crystal  case  method  remark  second-moment width √M2 of the full In, Ga and H ESR hyperfine envelope [mT]  rms width of the whole ESR spectrum from In, Ga and H hyperfine coupling with the dominant nucleus omitted [mT]  spin participation ratio (as a fraction of a cell of about 170 atoms)
amorphous InGaZnO4 (cooled at 3 K/ps)  O vacancy with one H 2.5 Å away (charge 0; as H on metal; the missing O was bonded to 3 In; the metals nearest to the vacant site are In at 2.1 Å, In at 2.1 Å, In at 2.2 Å, Zn at 2.9 Å and Ga at 3.5 Å)  LAK on r2SCAN geometries  not checked against measurements; a learned potential made the glass; it may ionize in a larger cell; this form is never the stable one in HSE06  145.4  96.4  0.092